First-principles data

crystal; symmetry; method; calculated maximum bandgap in the neighbourhood of the Fermi energy [eV]; calculated highest occupied to lowest unoccupied eigenvalue gap [eV]
alpha-ScHO2; Pnma; HSE06; 6.521; 6.521